Computed values

formula, system, theory, remark, "energy change from the stoichiometric interface (relative to O2 and F2 at 0 K, uncorrected) [eV per O replaced]"
short-circuited Ir(111)/Hf₀.₅Zr₀.₅O₂(111)/Ir(111) capacitor with the film in the ferroelectric Pca2_1 phase, "6 cation planes thick, ordered alloy, fcc Ir strained to fit the film, abrupt single-domain model, polarization counted from cubic fluorite, with 1/2 O removed and 1/2 F added for each outermost cation at its top interface, polarized toward the top interface", LDA on r2SCAN+rVV10 geometries, not checked against measurements; includes any change in the interface's reconstruction, -0.47